PdCo<sub>3</sub> (space group I4/mmm, no. 139) / TM / magnetic moment 1.43 μB/atom
Mn<sub>2</sub>MgCl<sub>6</sub> (space group C2/m, no. 12) / rVV10 (remark: not the ground state) / magnetic moment 1.11 μB/atom
NpN (space group Fm-3m), (001) surface, 19.2 Å film / PBEsol / magnetic moment 1.47 μB/atom
scheelite-type praseodymium(III) arsenate / rMS-RPBEl / magnetic moment 0.33 μB/atom
Pt<sub>3</sub>Ni<sub>3</sub>Co<sub>10</sub> (space group Imm2, no. 44) / r2SCAN / magnetic moment 1.39 μB/atom
RhCoW (space group Imm2, no. 44) / HSE06 / magnetic moment 0.61 μB/atom
(110) Ni<sub>5</sub>Pt<sub>3</sub> surface (space group P4/mmm, no. 123), film 3.8 angstroms in thickness / r2SCAN / magnetic moment 0.78 μB/atom
(100) MoCs<sub>2</sub>OF<sub>5</sub> surface (space group I4mm, no. 107), film 12.9 angstroms in thickness / r2SCAN / magnetic moment 0.11 μB/atom
Co<sub>3</sub>Si (space group Cmcm, no. 63) / LDA / magnetic moment 0.63 μB/atom
(010) Ni<sub>3</sub>CoFe<sub>2</sub> surface (space group Cmmm, no. 65), film 20.9 angstroms in thickness / LDA / magnetic moment 1.49 μB/atom
(100) MnNbLaGe<sub>2</sub> surface (space group I-4m2, no. 119), film 4.0 angstroms in thickness / HSE06 / magnetic moment 0.20 μB/atom
TaTiO<sub>4</sub> (space group P2<sub>1</sub>/c, no. 14) / HSE06 / magnetic moment 0.17 μB/atom
Nd<sub>2</sub>CN<sub>2</sub>O<sub>2</sub> (space group P-3m1, no. 164) / PBEsol+SOC / magnetic moment 0.84 μB/atom
Co<sub>2</sub>Ir<sub>3</sub>Ru<sub>2</sub> (space group C2/m, no. 12) / vdW-DF-cx / magnetic moment 0.32 μB/atom
Ni<sub>2</sub>Co (space group Immm, no. 71) / HSE06 / magnetic moment 1.14 μB/atom
FeCo3Ge (space group Cmcm) / r2SCAN / magnetic moment 1.52 μB/atom
PtNi5 (space group P4/mmm), (101) surface, 12.5 Å film / HSE06 / magnetic moment 0.83 μB/atom
MoVF<sub>6</sub> (space group R-3, no. 148) / HISS / magnetic moment 0.62 μB/atom
(110) Co<sub>2</sub>HfSc surface (space group P4/mmm, no. 123), film 4.4 angstroms in thickness / r2SCAN / magnetic moment 0.11 μB/atom
(11-20) NdCsS<sub>2</sub> surface (space group R-3m, no. 166), film 4.2 angstroms in thickness / HLE17 / magnetic moment 0.75 μB/atom
(001) MnCu<sub>4</sub>Te<sub>4</sub> surface (space group I-42m, no. 121), film 11.8 angstroms in thickness / BEEF-vdW / magnetic moment 0.36 μB/atom
CrTaGe, (10-10) thin film, roughly 12 angstroms thick, using the ordered phase's crystallographic axes, outermost tantalum atoms replaced by zirconium / PBEsol / magnetic moment 0.23 μB/atom
(101) Au<sub>2</sub>Ti surface (space group I4/mmm, no. 139), film 12.7 angstroms in thickness / vdW-DF2 / magnetic moment 0.20 μB/atom
(001) NbVO<sub>4</sub> surface (space group I4<sub>1</sub>/a, no. 88), film 7.6 angstroms in thickness / r2SCAN+D3(BJ)-ATM / magnetic moment 0.33 μB/atom
(110) Ga<sub>2</sub>IrCr surface (space group Fm-3m, no. 225), film 10.7 angstroms in thickness / r2SCAN / magnetic moment 0.87 μB/atom
(100) lead iron tantalate surface (space group I4/m, no. 87), film 8.4 angstroms in thickness / HSE06 (remark: not the ground state) / magnetic moment 0.50 μB/atom
(11-20) ZnMn<sub>2</sub>O<sub>6</sub> surface (space group P-31m, no. 162), film 9.6 angstroms in thickness / vdW-DF-cx / magnetic moment 0.44 μB/atom
(10-10) Pt<sub>2</sub>Fe surface (space group P6<sub>3</sub>/mmc, no. 194), film 14.9 angstroms in thickness / r2SCAN / magnetic moment 1.39 μB/atom
(11-20) CoSrGe<sub>2</sub> surface (space group R-3m, no. 166), film 6.0 angstroms in thickness / vdW-DF-cx (remark: doubtful) / magnetic moment 0.09 μB/atom
(100) CrInScF<sub>6</sub> surface (space group C2, no. 5), film 5.8 angstroms in thickness / PBEsol+U / magnetic moment 0.44 μB/atom
(100) trirutile V<sub>2</sub>WO<sub>6</sub> surface, film 7.0 angstroms in thickness / HSE06 (remark: doubtful: the run may have ended in a false, metastable or unconverged electronic or spin state) / magnetic moment 0.37 μB/atom
Co2AgAl4 (space group R-3m) / optB86b-vdW / magnetic moment 0.16 μB/atom